Calculated properties

With HSE06 on r2SCAN+rVV10 geometries, we obtain for TiO2 (anatase, 16 f.u.) with 1 of the Ti sites occupied by Pb and 1 of the O sites vacant (Pm-symmetry configuration, lowest in energy of those found, stress σ = 0) (remark: not checked against measurements) a calculated band gap of 3.2 eV.

With r2SCAN ΔSCF on r2SCAN+rVV10 geometries, we obtain for a Cl atom (bonded to Hf of the surface; accepting an H bond from O) of reacted Si(nPr)Cl3 (split into C3H7Cl2Si (on Hf and O) and Cl (on Hf)) on monoclinic HfO2(-111) hydroxylated to 2.3 bridged and 2.3 terminal OH groups/nm² (surface coverage 0.76 nm⁻²) (remark: not checked against measurements; other products may be lower) a core-level Cl 2p3/2 binding-energy shift (relative to Cl bonded to Si in gaseous Si(nPr)Cl3) of -3.32 eV, an initial-state part of the Cl 2p3/2 shift (relative to Cl bonded to Si in gaseous Si(nPr)Cl3) of -1.88 eV and a final-state (screening) part of the Cl 2p3/2 shift (relative to Cl bonded to Si in gaseous Si(nPr)Cl3) of -1.44 eV.

With ωB97M-V//PBE0-D3(BJ), we obtain for the gas-phase reaction Ti(N(CH3)2)2Cl2 → Ti(CH3NCH2)Cl2 + HN(CH3)2 (remark: this method missed its lab check on main-group barriers; the saddle lies below the separated products) an activation enthalpy at 298 K (one step) of 161.3 kJ/mol.

With ωB97X-D3(BJ), we obtain for gaseous CH2NMe2⁻ (singlet, anion of: dimethylaminomethyl radical) (remark: the ion is at best metastable) a shortest C-H bond length of 1.095 Å, a longest C-H bond length of 1.112 Å, a shortest C-N bond length of 1.441 Å and a longest C-N bond length of 1.495 Å.

With HSE06 on r2SCAN geometries, we obtain for an In atom (neighbours O at 2.08, 2.09, 2.15, 2.28 and 2.31 Å; H at 2.03 Å; nearest metal In at 3.05 Å; 2.03 Å from the defect) with the most spin in its sphere at an O vacancy holding two H (charge +1; as H2; the missing O was bonded to 2 In, 1 Ga and 1 Zn; nearest metals Zn at 2.3 Å, In at 2.3 Å, In at 2.5 Å, Ga at 2.5 Å and In at 3.3 Å) in amorphous multicomponent oxide with In, Ga and Zn cations in a mole ratio of 1:2:1 (remark: a learned potential made the glass; this form is never the stable one in HSE06) a net s spin on the atom (in its PAW sphere) of 0.051 electrons, a net p spin on the atom (in its PAW sphere) of 0.040 electrons and a net d spin on the atom (in its PAW sphere) of 0.016 electrons.

Calculations on the transfer of one fluorine atom from adsorbed Mo(NH)F6 to the Mo/N-terminated β-Mo2N(001) surface to leave adsorbed Mo(NH)F5 with rev-vdW-DF2 (remark: this method missed its lab check) yield an activation barrier from the adsorbed reactant of 0.13 eV.

With HSE06 on r2SCAN geometries, we obtain for an O atom (bonded to 3 Ga at 1.85 to 1.97 Å) in Ga2O3 in the amorphous phase (defect-free quenched configuration #3) (remark: such values missed their lab check; a learned potential made the glass) a quadrupole coupling C_Q of ¹⁷O of 6.13 MHz.

With ωB97M-V//ωB97X-D3(BJ), we obtain for the gas-phase dissociation RhCp(OH2)⁺ → Rh(OH2)⁺ + Cp (remark: not checked against measurements; a structure keeps a stray imaginary mode) a dissociation energy at 0 K of 3.64 eV.

With PBEsol on r2SCAN geometries, we obtain for an Mo atom inserted into amorphous GeO2 (q = +1, E_F = E_g/2 above the VBM, average of the lowest-energy sites of all cells) (remark: not checked against measurements; a learned potential made the glass) a solution energy (against bulk Mo) of -0.73 eV and a solution energy (against a free Mo atom) of -7.85 eV.

Calculations on the gas-phase reaction CoCl(CO)4 → Co(CO)4 + Cl with PBE0-D3(BJ) (remark: a ground state's spin is unsure) yield a Co-Cl distance to the leaving ligand in the reactant of 2.244 Å, a total Wiberg-Mayer bond order to the leaving ligand of 0.46, a relaxed force constant of the bond that breaks of 181 N/m, a Bader charge on the leaving ligand in the reactant of -0.51 e and an electronic dissociation energy to unrelaxed fragments of 262 kJ/mol.

With DFT (r2SCAN), we obtain for an excess oxygen atom in a-MoN (in one cell, at the most stable site, with nearby atoms Mo 2.10, Mo 2.12, Mo 2.21, Mo 2.25, Mo 2.37 Å away, without zero-point energy) (remark: not checked against measurements; a most stable site has a host atom moved to another place, and a lower one may have been missed; a learned potential made the glass) a solution energy at the most stable site (per atom, from triplet O2 gas) of -3.11 eV.

With vdW-DF2, we obtain for InCl3 adsorbed on a bare NiAl(110) slab (molecular adsorption, coverage 1.08 nm⁻²) a shortest bond from adsorbate In to surface Ni of 2.57 Å.

Calculations on the gas-phase reaction Ti(NEt2)4 → Ti(NEt2)3 + NEt2 with a collision-limit estimate on PBE0-D3(BJ) (remark: not checked against measurements) yield a log10 of an upper bound on the high-pressure rate constant in s⁻¹ (200 °C) of -13.0, a log10 of an upper bound on the high-pressure rate constant in s⁻¹ (300 °C) of -7.1 and a log10 of an upper bound on the high-pressure rate constant in s⁻¹ (400 °C) of -3.0.

With HISS, we obtain for substitutional hydrogen on an oxygen site, H_O, in amorphous indium gallium zinc oxide (In:Ga:Zn = 2:1:2) (averaged over sites) (remark: a learned potential made the glass; not checked against measurements; leaves out sites that trap nothing, so probably too deep for the whole film; some of its traps are shallow in r2SCAN, and may ionise in a larger cell) a transition level below conduction band (+1/-1) of -0.54 eV and a transition level below conduction band (+1/-1, after any downhill hop at each charge) of -0.67 eV.

With CCSD(T)//PBE0-D3(BJ), we obtain for the gas-phase reaction Al(CH3CH(CH2)CH3)2I → AlH(CH3CH(CH2)CH3)I + CH3C(CH2)CH3 (remark: the same calculation in ωB97M-V missed its lab check on main-group barriers) an activation enthalpy at 298 K (one step) of 112.0 kJ/mol.

Calculations on the reaction O-H* + Ru(EtCp)2 → O-Ru(EtCp)* + EtCpH (Ru(EtCp)2 = bis(ethylcyclopentadienyl)ruthenium) at a full inhibitor layer of trimethoxy(phenyl)silane (bound by SiPh(OMe)3 + H* → SiC8H11O2* + CH4O; 2.1 per nm²) on amorphous SiO2 with 4.1 OH/nm² (cell footprint 1.45 nm², gas pressure set to 10 Pa) with transition-state theory on r2SCAN+rVV10 (remark: not checked against measurements; one patch of a glass that a learned potential made; the slab has a lower form; with estimated vibrations) yield a log10 of the net rate per site in s⁻¹, ignoring competing reactions (150 °C) of -28.9, a log10 of the net rate per site in s⁻¹, ignoring competing reactions (250 °C) of -24.0 and a log10 of the net rate per site in s⁻¹, ignoring competing reactions (350 °C) of -20.7.

With DFT-LDA, we obtain for polar orthorhombic ZrO2 (space group 29) with cation-site Ca at 3.12% and compensating O vacancies on 1.56% of the O sublattice (all stresses relaxed to zero, one SQS model Zr31CaO63, homogeneous (not domain-wall) switching with polar and spacer layers swapped) (remark: not checked against measurements) a switching barrier of 38.4 meV per formula unit, an energy of the reversed state relative to the start, with the dopants left in place of 20.3 meV per formula unit and a spontaneous polarization (half the charge switched along c) of 51.4 μC/cm².

With ωB97M-V//ωB97X-D3(BJ), we obtain for the gas-phase dissociation nBuSH⁺ → CH3CH2CH2CH2S + H⁺ (parent molecule: 1-butanethiol) (remark: not checked against measurements) a dissociation energy at 0 K of 8.16 eV.

With r2SCAN+rVV10, we obtain for Au adatom on free-standing 1L 1H-WSe2 with a WSe6 nanopore (one W and all six Se bonded to it absent) (remark: not checked against measurements; the empty opening is metastable; the atom falls into the opening, which then holds it; leaving the opening costs more) a barrier to pass through the sheet from where it lands of 0.00 eV.

Calculations on the gas-phase dissociative electron attachment e⁻ + MoCl4(PMe3)2 → MoCl3(PMe3)2 + Cl⁻ with B2GP-PLYP-D3(BJ)//ωB97X-D3(BJ) (remark: not checked against measurements) yield a thermochemical threshold energy at 0 K of -0.19 eV.

With DFT (PBEsol), we obtain for (0001) cleavage through a layer of substitutional V on Co sites in Co (P63/mmc, #194) (V coverage 4.78 atoms nm⁻² or 1 per 4 primitive 1×1 cells, no net cell charge, cleavage through a 1.98 Å interlayer gap) (remark: not checked against measurements) a change in the rigid work of separation per V atom (from the pure crystal's) of 0.23 eV, a peak traction (in rigid separation) of 36.5 GPa and a relative change in the peak traction (from the pure crystal's) of 0.4 %.

Calculations on a vanadium interstitial in Si (ground-state configuration in each charge state) with hybrid DFT (HSE06) (remark: the spin is unsure) yield a transition level above valence band (+1/0) of 0.98 eV, a pressure coefficient of the transition level's height above the valence band (+1/0) of -18 meV/GPa and a pressure coefficient of the transition level's depth below the conduction band (+1/0) of 1 meV/GPa.

With DFT (r2SCAN), we obtain for an Cu atom inserted into amorphous MgSiO3 (q = 0, average of the lowest-energy sites of the cells) (remark: not checked against measurements; a learned potential made the glass; the glass settled further in some cells) a solution energy (against bulk Cu) of 2.69 eV and a solution energy (against a free Cu atom) of -1.21 eV.

Calculations on the aqueous SiF3-OSiF3 + HF + H3O⁺ reaction (Si–O cleavage, SiO2 cluster model) (with 3 extra water molecules treated explicitly, 1 mol L⁻¹ preassembled etchant, via an associative pathway) with B3LYP-D4/C-PCM (remark: this method missed its lab check; rough, as its top isn't a saddle) yield a Gibbs energy rise at 25 °C (between the two points that set ωB97M-V's barrier) of 25.4 kJ/mol.